Compound, Symmetry, Functional, Remark, Density of states within about 0.2 eV of the Fermi level [states/eV per atom], Spin polarisation near the Fermi level [%], Largest spin moment on one atom [μB]
Mn₃Au₄, No. 139, GAM, not the ground state, 0.609, -49.20, 4.020